Calculations on MgI2·2H2O in C2/m, #12 with r2SCAN+rVV10 yield an electric field gradient Vzz at Mg of -3.07 ×10²¹ V/m², an EFG asymmetry (Mg) of 0.09, an absolute value of eQV_zz/h at the magnesium nucleus of 14.8 MHz, a frequency of the uppermost Mg NQR line of 4.42 MHz, an electric field gradient Vzz at O of -15.8 ×10²¹ V/m² and an EFG asymmetry (O) of 0.64. Calculations on RbLiGeF6 in P312 with r2SCAN yield a calculated band gap Eg of 7.28 eV.